| Crystal | Space group | Functional | Result |
|---|---|---|---|
| Cs₂Ti₄O₉ | C2/m, #12 | HSE06 | calculated direct gap Eg^dir 4.90 eV; calculated Eg (with SOC) 4.85 eV; mass density 4.41 g/cc; E_compound − E_competing phases -18 meV/atom |
| InB₃O₆ | C2, #5 | HSE06 | calculated direct gap Eg^dir 5.59 eV; calculated Eg (with SOC) 5.27 eV |